DFT results

When the V_O + 2H defect close to the β-Ga2O3(-201)/amorphous Al2O3 interface (0.7 Å deep in a-Al2O3, measured from interface 2) is calculated with r²SCAN (remark: one site in one model; not checked against measurements), the binding energy (positive if bound) relative to 2 separate atoms of interstitial H 4.3 Å into the β-Ga2O3 (Fermi level at the CBM of β-Ga2O3) is 1.65 eV.